First-principles data

## Mg5STe4 [R3m]
PBEsol results
mean electron mass: 0.22 electron masses

## Hg2ZnSe3 [No. 5]
PBE+D3 results
mean electron mass: 0.45 electron masses

## jadeite (NaAlSi2O6) [No. 15]
r2SCAN results
mean electron mass: 0.44 electron masses

## HgZnSn2O6 [No. 146], ε_biax = +2.4% in the (0001) plane
PBE results
mean electron mass: 0.10 electron masses